1. Pd (space group Fm-3m), N at an interstitial site (N(i)), competing low-energy geometry, N–Pd coordination number 6, d(N–nearest ideal Pd site) = 1.96 Å: PBEsol on rescaled r²SCAN geometries (remark: not checked against measurements; run without spin, though r2SCAN would give the crystal moments) relative energy (above r2SCAN's most stable site, which has N next to 4 Pd; without zero-point energy) -0.16 eV
2. Ta2N (space group P-31m), interstitial H, another low site, H next to 6 Ta and 2 N, 2.14 Å from the nearest ideal Ta site: r²SCAN (remark: not checked against measurements) relative energy (above r2SCAN's most stable site, which has H next to 6 Ta and 2 N; without zero-point energy) 0.05 eV